According to DD-r2SCAN, the O self-interstitial in polar orthorhombic HfO₂ [Pca2₁] (net spin 0 μB at charge 0 and 1 μB at charge -1) (remark: a lower electronic state was found; one charge is never the lowest (negative U); such values missed their lab check) has a vertical photoionization energy (electron release from charge -1) of 6.66 eV and a vertical emission energy if radiative (hole capture at charge -1) of 0.21 eV.